We ran r2SCAN on rhombohedral Ba2La2ZnW2O12 (R-3) and found that its K_0 is 114 GPa.

Experimentally, ZnSe (F-43m) has a bulk modulus of 61.8 GPa. We ran r2SCAN on 4H-ZnSe and found that its K_0 is 65 GPa.

We ran r2SCAN on CePdSb2 (P4/nmm) and found that its K_0 is 61 GPa.

When rhombohedral ZnInF6 (R-3) is calculated with r2SCAN, the K_0 is 27 GPa.

We ran r2SCAN on tetragonal SrMgSF2 (P4mm) and found that its K_0 is 65 GPa.

When triclinic Mn2(CO3)3 (P-1) is calculated with r2SCAN+U, the K_0 is 35 GPa.

We ran r2SCAN on tetragonal PtTl2 (I4/mcm) and found that its K_0 is 75 GPa.

We ran r2SCAN+rVV10 on rhombohedral RbLi2ScBr6 (R-3) and found that its K_0 is 15 GPa.

When cubic ScNi5 (F-43m) is calculated with r2SCAN, the K_0 is 175 GPa.

When tetragonal HfTi2Pd4Sb4 (I-42m) is calculated with r2SCAN, the K_0 is 116 GPa.

We ran r2SCAN on tetragonal La2MgAl7 (P-4m2) and found that its K_0 is 68 GPa.

We ran r2SCAN+rVV10 on monoclinic C24H28O11S2 (C2) and found that its K_0 is 12 GPa.

We ran r2SCAN+rVV10 on trigonal BSeF (P3m1) and found that its K_0 is 37 GPa.

When trigonal YHfCu2Sn2 (P-3m1) is calculated with r2SCAN, the K_0 is 94 GPa.

We ran r2SCAN+rVV10 on tetragonal MgAl2Se4 (I-4) and found that its K_0 is 40 GPa.

We ran r2SCAN+rVV10 on triclinic Sc12Ir3Br16 (P-1) and found that its K_0 is 17 GPa.

We ran r2SCAN+rVV10 on PbSnTe2 (R-3m) and found that its K_0 is 46 GPa.

We ran r2SCAN+rVV10 on RbLiCl2 (Cmcm) and found that its K_0 is 22 GPa.

We ran r2SCAN on tetragonal Ti5RuRh4 (P4/mmm) and found that its K_0 is 210 GPa.

We ran r2SCAN on orthorhombic La2Fe2S5 (Cmc21) and found that its K_0 is 78 GPa.

We ran r2SCAN+rVV10 on Cu3(SeO3)2Cl2 (C2/m) and found that its K_0 is 36 GPa.

We ran r2SCAN+U on rhombohedral MnTi3Sn2(PO4)6 (R3) and found that its K_0 is 50 GPa.

We ran r2SCAN on tetragonal Co4CuAl5 (P4/mmm) and found that its K_0 is 169 GPa.

When orthorhombic Ba5In4Te4Se7 (Imm2) is calculated with r2SCAN+rVV10, the K_0 is 33 GPa.